Compound; Symmetry; System; Method; Surface energy per unit area [J/m^2]
C3MoRe4; P-6m2; (10-11) surface; r2SCAN meta-GGA; 3.7
As2Be2Mn2Te10Zn9; P3m1; (01-11) surface; r2SCAN+rVV10; 0.7
SrCu4As2; R-3m; (10-17) surface; r2SCAN meta-GGA; 0.8
HfN3Ta; Pnma; (121) surface; r2SCAN meta-GGA; 1.8